Calculated properties

Within r2SCAN meta-GGA, BaCaZnSn [F4̄3m, no. 216] is found to have a formation energy of -0.5 eV/atom.

SrAgAuZn2 [Imm2] was studied in r2SCAN meta-GGA, where its states at the Fermi level equals 0.35 per eV per atom.